Calculated properties

Mn2Fe2PdNi5 (Pmmm); PBEsol+SOC; net moment: 1.42 μB per atom
HfNbMnCo (F-43m); r2SCAN; net moment: 0.29 μB per atom